First-principles data

Q: What does r²SCAN give for an O atom (bonded to 2 In and 1 Ga at 1.83 to 2.18 Å) in amorphous ternary oxide containing indium and gallium in a mole ratio of 3 to 1 (sample 1, generated by quenching, no defect introduced) (remark: such values missed their lab check; a learned potential made the glass)?
A: The C_Q (e²qQ/h) of ¹⁷O is 4.51 MHz and the electric-field-gradient (EFG) asymmetry η is 0.53.

Task: estimate the HSE06 on r2SCAN geometries result for an O atom (bonded to 3 In at 2.10 to 2.22 Å) in amorphous mixed oxide of indium, gallium and zinc in the atomic proportions 3:1:2 (sample 5, generated by quenching, no defect introduced) (remark: such values missed their lab check; a learned potential made the glass).
Answer: C_Q (e²qQ/h) of ¹⁷O 5.92 MHz

Task: estimate the r2SCAN with semicore states result for an O atom (bonded to 3 Ga at 1.83 to 1.95 Å) in low-density amorphous InGaZnO₄ (5.24 g/cm³) (sample 1, generated by quenching, no defect introduced) (remark: such values missed their lab check; a learned potential made the glass).
Answer: C_Q (e²qQ/h) of ¹⁷O 4.21 MHz

Q: What does r²SCAN give for an O atom (bonded to 2 In, 1 Ga and 1 Zn at 1.85 to 2.32 Å) in amorphous In-Ga-Zn oxide (In:Ga:Zn = 1:3:2) (defect-free, quenched sample 7) (remark: such values missed their lab check; a learned potential made the glass)?
A: The C_Q (e²qQ/h) of ¹⁷O is -2.77 MHz and the electric-field-gradient (EFG) asymmetry η is 0.36.

Q: What does HSE06 on r2SCAN geometries give for an O atom (bonded to 3 Ga; 2.69 Å from the defect) at an O vacancy (charge +2; the missing O was bonded to 2 Ga and 1 Zn; nearest metals Zn at 2.6 Å, Ga at 2.9 Å, Ga at 3.0 Å, Ga at 3.1 Å and Ga at 3.2 Å) in amorphous ternary oxide containing gallium and zinc in a mole ratio of 2 to 1 (remark: such values missed their lab check; a learned potential made the glass)?
A: The C_Q (e²qQ/h) of ¹⁷O is 5.80 MHz.

Task: estimate the HSE06 on r2SCAN geometries result for an O atom (neighbours Ga at 1.92 Å (which has 5 O), Ga at 1.96 Å (3 O), Ga at 2.03 Å (5 O), Ga at 2.10 Å (5 O); 3.53 Å from the defect) at an O vacancy (charge 0; the missing O was bonded to 3 Ga; nearest metals Ga at 1.2 Å, Ga at 1.9 Å, Ga at 2.5 Å, Ga at 3.3 Å and Ga at 3.4 Å) in amorphous Ga₂O₃ (a-Ga₂O₃) (remark: such values missed their lab check; a learned potential made the glass; includes a lasting rearrangement of the glass).
Answer: C_Q (e²qQ/h) of ¹⁷O -3.98 MHz and electric-field-gradient (EFG) asymmetry η 0.88

Q: What does LAK on r2SCAN geometries give for an O atom (bonded to 4 In at 2.08 to 2.36 Å) in amorphous mixed oxide of indium, gallium and zinc in the atomic proportions 2:1:1 (sample 1, generated by quenching, no defect introduced) (remark: such values missed their lab check; a learned potential made the glass; the sign means little, as η is near 1)?
A: The C_Q (e²qQ/h) of ¹⁷O is -1.67 MHz.

Q: What does LAK on r2SCAN geometries give for an O atom (bonded to 2 In, 1 Ga and 1 Zn at 1.89 to 2.26 Å) in amorphous mixed oxide of indium, gallium and zinc in the atomic proportions 4:2:3 (sample 4, generated by quenching, no defect introduced) (remark: such values missed their lab check; a learned potential made the glass)?
A: The C_Q (e²qQ/h) of ¹⁷O is 2.53 MHz.

Task: estimate the LAK on r2SCAN geometries result for an O atom (neighbours Zn at 1.90 Å (which has 4 O), Zn at 1.93 Å (4 O), In at 2.04 Å (4 O); 2.77 Å from the defect) at an O vacancy holding two H (charge 0; as two H on metals; the missing O was bonded to 3 In; nearest metals In at 2.0 Å, In at 2.3 Å, In at 2.8 Å, Zn at 3.5 Å and Zn at 3.6 Å) in amorphous ternary oxide containing indium and zinc in a mole ratio of 1 to 5 (remark: such values missed their lab check; a learned potential made the glass).
Answer: C_Q (e²qQ/h) of ¹⁷O 4.29 MHz and electric-field-gradient (EFG) asymmetry η 0.38

Task: estimate the HSE06 on r2SCAN geometries result for an O atom (bonded to 2 In and 1 Ga at 1.83 to 2.19 Å) in amorphous mixed oxide of indium, gallium and zinc in the atomic proportions 5:1:6 (sample 2, generated by quenching, no defect introduced) (remark: such values missed their lab check; a learned potential made the glass).
Answer: C_Q (e²qQ/h) of ¹⁷O 4.87 MHz

Task: estimate the LAK on r2SCAN geometries result for an O atom (bonded to 1 Ga and 2 Zn; to 1 Ga and 3 Zn without the defect; 2.89 Å from the defect) at interstitial H (charge -1; as a hydroxyl; nearest metals Zn at 2.3 Å, Zn at 2.4 Å, Ga at 2.4 Å, Zn at 2.7 Å and Zn at 2.9 Å) in amorphous mixed oxide of indium, gallium and zinc in the atomic proportions 1:3:6 (remark: such values missed their lab check; a learned potential made the glass; metals trap two of the electrons, and in HSE06 such forms are almost never as stable as charge +1; the sign means little, as η is near 1).
Answer: C_Q (e²qQ/h) of ¹⁷O -3.12 MHz

Q: What does r2SCAN with semicore states give for an O atom (bonded to 2 Ga and 1 Zn at 1.84 to 2.00 Å) in amorphous mixed oxide of indium, gallium and zinc in the atomic proportions 2:2:1 (sample 3, generated by quenching, no defect introduced) (remark: such values missed their lab check; a learned potential made the glass)?
A: The C_Q (e²qQ/h) of ¹⁷O is 4.18 MHz.